DFT results

Ti3Cu2Al (space group Pmmn) was studied in EAM (force field) (remark: doubtful: it relaxed to a cell whose proportions differ from the given one's by over 8%), where its VRH shear modulus G equals 30.08 GPa, its Young's modulus (Voigt–Reuss–Hill average) equals 80.40 GPa, its Poisson's ratio from the Hill-averaged bulk and shear moduli equals 0.337, its longitudinal sound speed in the polycrystalline material equals 4.812 km/s, its S-wave velocity of the polycrystalline material equals 2.388 km/s and its Θ_D (elastic) equals 319.2 K.